Within r2SCAN meta-GGA, Ir on Hf's site in monoclinic HfO2 (P21/c) (net spin 3 μB at charge +2 and 2 μB at charge +1, in a metastable form at charge +1) (remark: the spin is unsure; such values missed their lab check) is found to have a lattice relaxation energy in charge state +2, starting from the relaxed structure of charge state +1 of 0.63 eV, a S (q = +2, from the q = +1 geometry) of 16, an effective phonon frequency ħΩ for charge state +2 in the +2/+1 configuration coordinate diagram of 27 meV, a lattice relaxation energy in charge state +1, starting from the relaxed structure of charge state +2 of 0.73 eV, a S (q = +1, from the q = +2 geometry) of 19 and an effective phonon frequency ħΩ for charge state +1 in the +2/+1 configuration coordinate diagram of 29 meV.